Simulation summary

* monoclinic As2 Ba1 P1 [C2/m]: r²SCAN harmonic average of the effective mass of holes over crystal directions 0.572 m₀, Hill-averaged shear modulus G_H 23.23 GPa, Hill-averaged Young's modulus 58.75 GPa, ν_VRH 0.265, longitudinal sound velocity v_l (polycrystalline) 3.864 km/s
* Sr2ZrTiO6 [C2/m]: r2SCAN+D3(BJ)-ATM (remark: doubtful) harmonic average of the effective mass of holes over crystal directions 1.968 m₀
* tetragonal Mg4 S2 Se1 Te1 [P4mm]: r²SCAN harmonic average of the effective mass of holes over crystal directions 0.458 m₀
* Sr2RuGaO6 [Fm-3m]: r²SCAN (remark: not the ground state; doubtful) harmonic average of the effective mass of holes over crystal directions 1.812 m₀
* hexagonal Ba1 I1 N1 Sr1 [P-6m2]: GLLB-SC (remark: doubtful) harmonic average of the effective mass of holes over crystal directions 3.411 m₀
* half-Heusler TiPdGe: GGA-PBEsol harmonic average of the effective mass of holes over crystal directions 0.836 m₀, Hill-averaged shear modulus G_H 54.70 GPa, Hill-averaged Young's modulus 146.3 GPa, elastic modulus C11 193.5 GPa, elastic modulus C12 127.7 GPa
* monoclinic As1 N3 Si2 [P21]: r²SCAN harmonic average of the effective mass of holes over crystal directions 0.790 m₀
* BaMgB2O5 [C2]: r2SCAN+D3(BJ) (remark: doubtful) harmonic average of the effective mass of holes over crystal directions 2.923 m₀